[r²SCAN] SrCaFe2O6 [R32]: net magnetic moment μ = 0.8 Bohr magnetons per atom
[r²SCAN] ordered KW1.5Mo1.5S3 [#174]: net magnetic moment μ = 0.0 Bohr magnetons per atom
[r²SCAN] TiFe2Zn [I4/mmm]: net magnetic moment μ = 0.9 Bohr magnetons per atom
[r²SCAN] Au4NaSm [#216] (remark: 4f moments left out): net magnetic moment μ = 0.0 Bohr magnetons per atom
[r²SCAN] Be2Fe5P [#139]: net magnetic moment μ = 1.4 Bohr magnetons per atom
[HSEsol] MoO4Tl [#88]: net magnetic moment μ = 0.0 Bohr magnetons per atom
[GGA-PBE] wurtzite LaN [P63mc]: net magnetic moment μ = 0.0 Bohr magnetons per atom
[r²SCAN+rVV10] I4In2Zn [#4]: net magnetic moment μ = 0.0 Bohr magnetons per atom